Calculated properties

1. τ-Ni20Al3B6: DFT (r2SCAN) unscreened free-electron (Drude) plasma energy 2.97 eV, position of the lowest plasmon resonance 12.75 eV, −Re(ε)/Im(ε) at a wavelength of 633 nm 0.25, fraction of incident sunlight absorbed by an opaque specimen 39 %, T_vis of a 10 nm film 29 %, average interband ε₂ between 800 and 2500 nm 55
2. Cs3RhCl6 in C2/m: r2SCAN+rVV10 cell volume per atom 33 Å³/atom
3. MgHfAuIn in P4mm: DFT (r2SCAN) λ at the reflectance dip 600 nm, reflectance at the dip minimum 54 %
4. Ag2Al in Cm: DFT (r2SCAN) shortest Ag–Al bond length 2.72 angstrom
5. ordered Ba0.5Ca0.5Au5 in Pmmm: DFT (r2SCAN) unscreened free-electron (Drude) plasma energy 5.31 eV, unscreened plasma energy (minimum over polarisation directions) 4.23 eV, −Re(ε)/Im(ε) at a wavelength of 633 nm 0.39, fraction of incident sunlight absorbed by an opaque specimen 34 %, T_vis of a 10 nm film 42 %, width of the energy range where the principal components of Re ε differ in sign 0.00 eV
6. Mg6TiO8 in Fm-3m: GW (G0W0@r2SCAN) computed energy band gap 6.7 eV
7. Sr2Cu2In in Cmmm: DFT (r2SCAN) real part of the dielectric function at 633 nm -7.7, ε2 at 633 nm 7.6
8. BiHfNbO6 in P42nm: r2SCAN shifted to the HSE06 gap no(589 nm) 2.36, RI at 589 nm (along c) 2.49
9. Sr4BiSbO in I4mm: r2SCAN+rVV10 cell volume per atom 31 Å³/atom
10. C14H8Br2O2 in P21212: r2SCAN+rVV10 shifted to the HSE06 gap long-wavelength limit of the optical refractive index n∞ 1.88, electronic dielectric constant 3.53, real part of the complex refractive index at 589 nm 1.95, long-wavelength birefringence 0.345, 589 nm birefringence 0.394, Vd 17
11. PdCu4Au in F-43m: DFT (r2SCAN) mean Bader charge on palladium atoms -0.15 e, mean Bader charge on copper atoms 0.12 e, mean Bader charge on gold atoms -0.33 e
12. Na4CdU3N8 in R-3m: hybrid DFT (HSE06) computed energy band gap 2.3 eV